First-principles data

* In3Rh3Nb3LiNa2 (Imm2): r2SCAN+SOC energy of mixing from LiNbRhIn and NaNbRhIn in the F-43m structure 4.607 meV/atom